Simulation summary

Compound & Space group & Method & B$_0$ [GPa] \\
\hline
LaBiO$_2$IBr & Imm2, #44 & SevenNet-l3i5+D3(BJ) (machine-learned potential) & 32 \\
Ta$_5$Mo$_3$ & P4/mmm, #123 & EAM (force field) & 210 \\
La$_5$Pb$_2$O$_{12}$ & C2/m, #12 & r2SCAN & 123 \\
Ca$_2$Rh$_2$Fe$_2$As$_3$P & C2, #5 & SevenNet-l3i5 (machine-learned potential) & 82 \\
Zr$_3$Zn$_2$O & P4$_1$32, #213 & PBEsol & 141 \\
Mg$_3$ZnGe$_2$Si$_2$O$_{12}$ & P1, #1 & MACE-MPA-0+D3(BJ) (machine-learned potential) & 119 \\
YTiF6 & Fm-3m & SevenNet-0 (machine-learned potential) & 79 \\
Ti$_4$Pt$_5$Zn & P4/mmm, #123 & SevenNet-l3i5 (machine-learned potential) & 161 \\
Cd$_6$S$_5$Se & C222, #21 & Stillinger-Weber (force field) & 60 \\
La$_4$PtNi$_2$Pd & Pmm2, #25 & PBEsol & 74 \\
InTiF$_5$ & Imm2, #44 & PBEsol & 30 \\
Ba$_3$Be$_3$AsP$_2$H$_3$ & R3, #146 & SevenNet-l3i5 (machine-learned potential) & 64 \\
Tl$_2$SeI$_4$ & I4/mmm, #139 & PBEsol & 14 \\
Ag$_2$GaBS$_4$ & I-4, #82 & PBEsol & 86 \\
Fe5Pt3Pd2 & P4/mmm & MACE-MPA-0 (machine-learned potential) & 185 \\
Pb$_4$AtI$_7$ & Cm, #8 & rVV10 & 17 \\
SrZn$_2$F$_6$ & P-31m, #162 & BEEF-vdW & 65 \\
NiAlS$_2$ & I-42d, #122 & PET-OMat-S (machine-learned potential) & 86 \\
Sc$_2$Pd$_3$Sn$_2$ & R3m, #160 & PBEsol & 121 \\
CaTa$_2$O$_6$ & C2/m, #12 & PBEsol & 104 \\
Cs$_2$LiIrBr$_6$ & P-3m1, #164 & LDA & 21 \\
Si$_5$C$_3$ & I-42m, #121 & PBEsol & 170 \\
IrCuZnGa & I-4m2 & PBEsol & 188 \\
HfTa$_2$TiSi$_2$ & Pmc2$_1$, #26 & PBEsol & 185 \\
WMoSSe$_3$ & P2$_1$/m, #11 & PET-OMat-S+D3(BJ) (machine-learned potential) & 54 \\
CdZn$_4$Se$_2$Te$_3$ & Cm, #8 & PET-OMAD-S (machine-learned potential) & 51 \\
Ir$_6$Rh$_6$Ti$_3$Al & Fmm2, #42 & PET-OMAD-S (machine-learned potential) & 267 \\
Ti$_2$ZnSn & I4/mmm, #139 & MACE-MPA-0 (machine-learned potential) & 114 \\
Hf$_2$TiSe$_4$Te$_2$ & C2/m, #12 & rVV10 & 31 \\
Sn$_3$AsTe$_2$ & C2/m, #12 & PET-OMat-S (machine-learned potential) & 44 \\
TaCrMo$_4$C$_4$ & P2/m, #10 & MACE-MPA-0 (machine-learned potential) & 270 \\
HfAg$_3$ & P4/nmm, #129 & PBEsol & 120 \\